Calculated properties

crystal, method, E_f [eV per atom], experiment
δ-VN, r²SCAN+rVV10, -1.29, formation enthalpy -218 kJ/mol (face centred cubic)
cubic K₂SnCl₆, r²SCAN+rVV10, -1.79, "formation enthalpy -1518 kJ/mol (single crystal, 298 K)"